Computed values

Q: What does HSE06 with spin–orbit coupling give for Cu2SiS3 [Imm2]?
A: The undoped thermopower S at 600 K with relaxation time inversely proportional to the DOS is -624 μV K⁻¹ and the undoped thermopower S at 900 K with relaxation time inversely proportional to the DOS is -418 μV K⁻¹.

Q: What does HSE06 with spin–orbit coupling give for rhombohedral CdInSbTe [R3m, rhombohedral]?
A: The undoped thermopower S at 300 K with relaxation time inversely proportional to the DOS is -920 μV K⁻¹, the undoped thermopower S at 600 K with relaxation time inversely proportional to the DOS is -468 μV K⁻¹ and the undoped thermopower S at 900 K with relaxation time inversely proportional to the DOS is -308 μV K⁻¹.

Q: What does HSE06 with spin–orbit coupling give for Rh3InSnSe2 [R-3m]?
A: The undoped thermopower S at 300 K with relaxation time inversely proportional to the DOS is 59 μV K⁻¹, the undoped thermopower S at 600 K with relaxation time inversely proportional to the DOS is 82 μV K⁻¹ and the undoped thermopower S at 900 K with relaxation time inversely proportional to the DOS is 67 μV K⁻¹.

Q: What does HSE06 with spin–orbit coupling give for Zn2SnSiAs4 [I-4]?
A: The undoped thermopower S at 900 K with relaxation time inversely proportional to the DOS is -700 μV K⁻¹.

Task: estimate the r2SCAN with spin–orbit coupling result for CuScTe2 [C2/m] (remark: The undoped crystal's own electrons and holes change the coefficient by 10 μV/K or more up to 10¹⁸ per cm³ at 300 K, up to 10¹⁹ at 600 K and up to 10²⁰ at 900 K, and the second set's often at heavier doping and lower temperature too. Those values hang on the gap, and on giving electrons and holes the same relaxation time. r2SCAN usually makes a gap too narrow. HSE06 gives these bands a gap of 0.48 eV).
Answer: undoped thermopower S at 300 K with relaxation time inversely proportional to the DOS 203 μV K⁻¹, undoped thermopower S at 600 K with relaxation time inversely proportional to the DOS 141 μV K⁻¹ and undoped thermopower S at 900 K with relaxation time inversely proportional to the DOS 124 μV K⁻¹

Q: What does HSE06 with spin–orbit coupling give for monoclinic AsTeSe [C2/m, monoclinic]?
A: The undoped thermopower S at 300 K with relaxation time inversely proportional to the DOS is 377 μV K⁻¹, the undoped thermopower S at 600 K with relaxation time inversely proportional to the DOS is 243 μV K⁻¹ and the undoped thermopower S at 900 K with relaxation time inversely proportional to the DOS is 172 μV K⁻¹.

Task: estimate the HSE06 with spin–orbit coupling result for stannite Ag2CdGeSe4.
Answer: undoped thermopower S at 600 K with relaxation time inversely proportional to the DOS -687 μV K⁻¹ and undoped thermopower S at 900 K with relaxation time inversely proportional to the DOS -448 μV K⁻¹

Task: estimate the r2SCAN with spin–orbit coupling result for monoclinic Ba2CaGa2As4 [C2/m, monoclinic] (remark: The undoped crystal's own electrons and holes change the coefficient by 10 μV/K or more up to 10¹⁸ per cm³ at 300 K, up to 10²⁰ at 600 K and up to 10²⁰ at 900 K, and the second set's often at heavier doping and lower temperature too. Those values, of which some even have their sign reversed, hang on the gap, and on giving electrons and holes the same relaxation time. r2SCAN usually makes a gap too narrow. HSE06 gives these bands a gap of 0.52 eV).
Answer: undoped thermopower S at 300 K with relaxation time inversely proportional to the DOS -366 μV K⁻¹, undoped thermopower S at 600 K with relaxation time inversely proportional to the DOS -202 μV K⁻¹ and undoped thermopower S at 900 K with relaxation time inversely proportional to the DOS -165 μV K⁻¹

Task: estimate the HSE06 with spin–orbit coupling result for tetragonal Ba3BN3 [P4/mmm, tetragonal].
Answer: undoped thermopower S at 900 K with relaxation time inversely proportional to the DOS -685 μV K⁻¹

Task: estimate the r2SCAN with spin–orbit coupling result for monoclinic AgZnGaTe3 [Cm, monoclinic] (remark: The undoped crystal's own electrons and holes change the coefficient by 10 μV/K or more up to 10¹⁸ per cm³ at 600 K and up to 10¹⁹ at 900 K, and the second set's often at heavier doping and lower temperature too. Those values, of which some even have their sign reversed, hang on the gap, and on giving electrons and holes the same relaxation time. r2SCAN usually makes a gap too narrow. HSE06 gives these bands a gap of 0.83 eV).
Answer: undoped thermopower S at 300 K with relaxation time inversely proportional to the DOS -690 μV K⁻¹, undoped thermopower S at 600 K with relaxation time inversely proportional to the DOS -340 μV K⁻¹ and undoped thermopower S at 900 K with relaxation time inversely proportional to the DOS -224 μV K⁻¹

Q: What does HSE06 with spin–orbit coupling give for tetragonal ZnInGaTe4 [I-4, tetragonal]?
A: The undoped thermopower S at 900 K with relaxation time inversely proportional to the DOS is -244 μV K⁻¹.

Q: What does HSE06 with spin–orbit coupling give for cubic ZrZn [Pm-3m, cubic]?
A: The undoped thermopower S at 300 K with relaxation time inversely proportional to the DOS is -4 μV K⁻¹, the undoped thermopower S at 600 K with relaxation time inversely proportional to the DOS is -3 μV K⁻¹ and the undoped thermopower S at 900 K with relaxation time inversely proportional to the DOS is -2 μV K⁻¹.